First-principles data

RbSrF3 (P4/mbm) by r2SCAN + SOC -> spin splitting of the valence band 0.00 meV, valence-band linear Rashba/Dresselhaus spin-splitting coefficient 0.00 eV Å, CB spin splitting 0.00 meV, SOC-induced spin-splitting parameter α (conduction band) 0.00 eV Å
C28H32N6 (P-1) by r2SCAN + SOC -> spin splitting of the valence band 0.00 meV, valence-band linear Rashba/Dresselhaus spin-splitting coefficient 0.00 eV Å, CB spin splitting 0.00 meV, SOC-induced spin-splitting parameter α (conduction band) 0.00 eV Å
Rb2Zn(SeO4)2·6H2O (P21/c) by r2SCAN + SOC -> spin splitting of the valence band 0.00 meV, valence-band linear Rashba/Dresselhaus spin-splitting coefficient 0.00 eV Å, CB spin splitting 0.00 meV, SOC-induced spin-splitting parameter α (conduction band) 0.00 eV Å
LaCuW2O8 (P-1) by r2SCAN + SOC -> spin splitting of the valence band 0.00 meV, valence-band linear Rashba/Dresselhaus spin-splitting coefficient 0.00 eV Å, CB spin splitting 0.00 meV, SOC-induced spin-splitting parameter α (conduction band) 0.00 eV Å
NaTlAg2Cl6 (R3) by r2SCAN + SOC -> spin splitting of the valence band 0.00 meV, valence-band linear Rashba/Dresselhaus spin-splitting coefficient 0.07 eV Å, CB spin splitting 0.00 meV
Li2TaNbRu2Si2 (P-4m2) by r2SCAN + SOC -> spin splitting of the valence band 0.00 meV, CB spin splitting 0.00 meV
Mg2OsH4 (Cmcm) by r2SCAN + SOC -> spin splitting of the valence band 0.00 meV, valence-band linear Rashba/Dresselhaus spin-splitting coefficient 0.00 eV Å, CB spin splitting 0.00 meV, SOC-induced spin-splitting parameter α (conduction band) 0.00 eV Å
Ba2HgB2S6 (C2/m) by r2SCAN + SOC -> spin splitting of the valence band 0.00 meV, valence-band linear Rashba/Dresselhaus spin-splitting coefficient 0.00 eV Å, CB spin splitting 0.00 meV, SOC-induced spin-splitting parameter α (conduction band) 0.00 eV Å
CsScTeSe (R3m) by r2SCAN + SOC -> spin splitting of the valence band 1 meV, CB spin splitting 0.00 meV
C10H16Ag2Br4N4 (P2_1/c) by r2SCAN + SOC -> spin splitting of the valence band 0.00 meV, valence-band linear Rashba/Dresselhaus spin-splitting coefficient 0.00 eV Å, CB spin splitting 0.00 meV, SOC-induced spin-splitting parameter α (conduction band) 0.00 eV Å
Y6O5F8 (P1) by r2SCAN + SOC -> spin splitting of the valence band 0.00 meV, CB spin splitting 0.00 meV
RbHgGaF6 (P312) by r2SCAN + SOC -> spin splitting of the valence band 16 meV, valence-band linear Rashba/Dresselhaus spin-splitting coefficient 0.05 eV Å, CB spin splitting 0.00 meV
TlH2Cl3 (C2/c) by r2SCAN + SOC -> spin splitting of the valence band 0.00 meV, valence-band linear Rashba/Dresselhaus spin-splitting coefficient 0.00 eV Å, CB spin splitting 0.00 meV, SOC-induced spin-splitting parameter α (conduction band) 0.00 eV Å
LiCa3Si2N5 (C2/c) by r2SCAN + SOC -> spin splitting of the valence band 0.00 meV, valence-band linear Rashba/Dresselhaus spin-splitting coefficient 0.00 eV Å, CB spin splitting 0.00 meV, SOC-induced spin-splitting parameter α (conduction band) 0.00 eV Å
CsKGeS3 (C2/m) by r2SCAN + SOC -> spin splitting of the valence band 0.00 meV, valence-band linear Rashba/Dresselhaus spin-splitting coefficient 0.00 eV Å, CB spin splitting 0.00 meV, SOC-induced spin-splitting parameter α (conduction band) 0.00 eV Å
Rb2CeBr6 (P2_1/c) by r2SCAN + SOC -> spin splitting of the valence band 0.00 meV, valence-band linear Rashba/Dresselhaus spin-splitting coefficient 0.00 eV Å, CB spin splitting 0.00 meV, SOC-induced spin-splitting parameter α (conduction band) 0.00 eV Å
K3AlP2 (P-1) by r2SCAN + SOC -> spin splitting of the valence band 0.00 meV, valence-band linear Rashba/Dresselhaus spin-splitting coefficient 0.00 eV Å, CB spin splitting 0.00 meV, SOC-induced spin-splitting parameter α (conduction band) 0.00 eV Å
TlHF3 (C2/c) by r2SCAN + SOC -> spin splitting of the valence band 0.00 meV, valence-band linear Rashba/Dresselhaus spin-splitting coefficient 0.00 eV Å, CB spin splitting 0.00 meV, SOC-induced spin-splitting parameter α (conduction band) 0.00 eV Å
Hf2Pd2AlBi (I-42d) by r2SCAN + SOC -> spin splitting of the valence band 42 meV, valence-band linear Rashba/Dresselhaus spin-splitting coefficient 0.23 eV Å, CB spin splitting 12 meV, SOC-induced spin-splitting parameter α (conduction band) 0.28 eV Å
G-La2Si2O7 (P2_1/c) by r2SCAN + SOC -> spin splitting of the valence band 0.00 meV, valence-band linear Rashba/Dresselhaus spin-splitting coefficient 0.00 eV Å, CB spin splitting 0.00 meV, SOC-induced spin-splitting parameter α (conduction band) 0.00 eV Å
Cs2In2As2O7 (Imm2) by r2SCAN + SOC -> spin splitting of the valence band 1 meV, CB spin splitting 0.00 meV
RbNaBr2 (R-3m) by r2SCAN + SOC -> spin splitting of the valence band 0.00 meV, valence-band linear Rashba/Dresselhaus spin-splitting coefficient 0.00 eV Å, CB spin splitting 0.00 meV, SOC-induced spin-splitting parameter α (conduction band) 0.00 eV Å
LaCeBeN3 (P2_1/m) by r2SCAN + SOC -> spin splitting of the valence band 0.00 meV, valence-band linear Rashba/Dresselhaus spin-splitting coefficient 0.00 eV Å, CB spin splitting 0.00 meV, SOC-induced spin-splitting parameter α (conduction band) 0.00 eV Å
Sr2InAlSe5 (Cmc21) by r2SCAN + SOC -> spin splitting of the valence band 13 meV, valence-band linear Rashba/Dresselhaus spin-splitting coefficient 0.34 eV Å, CB spin splitting 0.00 meV, SOC-induced spin-splitting parameter α (conduction band) 0.09 eV Å